{"formula": "AuSrF4", "sg": "I4/mcm", "case": "neutral Sr monovacancy, simulation box of 24 atoms", "xc": "DFT-HSE06", "density of states within about 0.4 eV of the Fermi energy [states/eV per atom]": 0.440}
{"formula": "Cu3Ag2Co3", "sg": "Cm", "case": "neutral Co monovacancy (next to 2 Ag, 4 Co and 6 Cu), simulation box of 24 atoms", "xc": "DFT (LDA)", "density of states within about 0.4 eV of the Fermi energy [states/eV per atom]": 1.018, "spin polarization near the Fermi level [%]": -65.87, "cell spin magnetic moment [μB]": 12.73, "maximum atom-resolved spin moment [μB]": 1.596}
{"formula": "CuSn3O4", "case": "F substituting for O (next to 4 Sn) in a sheet, 1/16 substitution", "xc": "DFT (LDA)", "density of states within about 0.4 eV of the Fermi energy [states/eV per atom]": 0.158}
{"formula": "WTaO4", "sg": "Cm", "xc": "DFT-r2SCAN", "remark": "doubtful: the average over energy may be far from the value at the Fermi level itself, and can even change the other way", "density of states within about 0.4 eV of the Fermi energy [states/eV per atom]": 0.369}
{"formula": "CuAl2O4", "sg": "Fd-3m", "case": "neutral Cu vacancy, 28-atom cell", "xc": "AM05", "density of states within about 0.4 eV of the Fermi energy [states/eV per atom]": 0.482, "spin polarization near the Fermi level [%]": -67.43, "cell spin magnetic moment [μB]": 5, "maximum atom-resolved spin moment [μB]": 0.769}
{"formula": "Hf2Si", "sg": "I4/mcm", "case": "Pt substituting for Hf, 1/16 substitution", "xc": "HSEsol", "density of states within about 0.4 eV of the Fermi energy [states/eV per atom]": 0.409}
{"formula": "Hf5Sc3P8", "sg": "R-3m", "case": "Cl substituting for P (next to 4 Hf and 2 Sc), x_Cl = 12.5%", "xc": "DFT-PBEsol", "density of states within about 0.4 eV of the Fermi energy [states/eV per atom]": 0.339}
{"formula": "Ni9La2Si", "sg": "Cmmm", "case": "neutral Ni monovacancy (site 2 of 4), simulation box of 36 atoms", "xc": "HISS", "density of states within about 0.4 eV of the Fermi energy [states/eV per atom]": 0.432}
{"formula": "La4As2SbBi", "sg": "P2/m", "case": "Sr substituting for La (next to 3 As, 2 Bi and 1 Sb), 1 in 16", "xc": "DFT-HSE06", "density of states within about 0.4 eV of the Fermi energy [states/eV per atom]": 0.235}
{"formula": "Ga3LaMg4", "sg": "P4/mmm", "xc": "r2SCAN+rVV10", "density of states within about 0.4 eV of the Fermi energy [states/eV per atom]": 0.320}
{"formula": "Np3YH8", "sg": "Pm-3m", "xc": "DFT-r2SCAN", "remark": "doubtful: the cells may be in different spin or electronic states, so their differences needn't come from the stated change", "density of states within about 0.4 eV of the Fermi energy [states/eV per atom]": 0.493, "spin polarization near the Fermi level [%]": 46.39, "maximum atom-resolved spin moment [μB]": 3.363, "mixing energy relative to NpH2 and YH2 in the Fm-3m structure [meV/atom]": -38.27}
{"formula": "In3S4", "sg": "Fd-3m", "xc": "DFT-PBEsol", "density of states within about 0.4 eV of the Fermi energy [states/eV per atom]": 0.327, "polycrystalline shear modulus in the Voigt-Reuss-Hill approximation [GPa]": 9.24, "VRH-averaged elastic modulus E [GPa]": 26.42, "elastic constant C11 [GPa]": 67.83, "elastic constant C12 [GPa]": 58.94, "elastic constant C44 [GPa]": 15.02}
{"formula": "NiRu2W", "sg": "P4/mmm", "case": "Au substituting for Ni, 1/8 substitution", "xc": "BEEF-vdW", "density of states within about 0.4 eV of the Fermi energy [states/eV per atom]": 0.754}
{"formula": "Zn6TiMg", "sg": "P4/mmm", "case": "neutral Mg-on-Ti antisite defect, simulation box of 32 atoms", "xc": "AM05", "density of states within about 0.4 eV of the Fermi energy [states/eV per atom]": 0.452}
{"formula": "V5Sb4", "sg": "I4/m", "case": "W substituting for vanadium (12-fold site), 1/15 substitution", "xc": "DFT-r2SCAN", "density of states within about 0.4 eV of the Fermi energy [states/eV per atom]": 0.669}
{"formula": "ordered La4As2.5P0.5", "sg": "I-4", "case": "neutral La monovacancy (3-fold site), simulation box of 28 atoms", "xc": "DFT-PBEsol", "density of states within about 0.4 eV of the Fermi energy [states/eV per atom]": 0.762}